With r²SCAN+rVV10, we obtain for the etch step (*Si)2(*SiH)SnH + H(g) → (*Si)2SnH2 + *SiH• (H• breaking the Sn-Si dimer bond, from the Sn side; Sn in place of the reacting Si atom) on Si(100)-(2×1), with one H on each dimer atom (1.18 nm² cell) a change in surface-normal dipole per cell with products adsorbed vs. the pre-reaction surface (outward positive) of -0.02 e Å.
Calculations on the reaction O-H* + BCl3 + NH3 → O-BCl2* + NH3·HCl (first ligand exchange) on (101) surface of α-cristobalite SiO2 with 4.9 Q³ silanols per nm² (simulation cell of area 1.63 nm²) with r²SCAN+rVV10 (remark: the saddle covers only a later part of the step) yield a change in outward electric dipole moment per cell on forming the activated complex from the unreacted surface of -0.12 e Å.
Calculations on the etch step (*Ge)2(*GeH)GeBr + HBr(g) → (*Ge)(*GeH)GeBr2 + *GeH (HBr breaking the Ge-Ge back bond) on H/Ge(100)-(2×1) with H-Ge-Ge-H dimers (in-plane cell area of 1.28 nm²) with r²SCAN+rVV10 yield a shift in the out-of-plane dipole per cell relative to the pre-step surface (positive toward vacuum, after reaction and loss of any volatile product) of -0.16 e Å.
With r²SCAN+rVV10, we obtain for the reaction N-SiH3* + N2H4 → N-SiH2(NHNH2)* + H2 (co-reactant's ligand exchange; following N-H* + SiH3(NiPr2) → N-SiH3* + HNiPr2; the grafted Si is bonded to one NH of the surface) on β-Si3N4(0001) with NH2 at 6.0 × 10¹⁴ cm⁻² and NH at 6.0 × 10¹⁴ cm⁻² (simulation cell of area 1.50 nm²) a difference in surface-normal dipole per cell, reacted surface without any gaseous product minus the step's starting surface (positive towards the vacuum) of -0.05 e Å.